Crystal  System  Method  Remark  Energy change of the surface reaction, each species adsorbed on its own [eV]
the reaction Ru(acac)3* → Ru(CH3C(O)CHC(CH2)O)(acac)2* + H* on Ru(10-15)  acac: acetylacetonate  RPBE//rev-vdW-DF2  this method puts whole depositions too far uphill  -0.18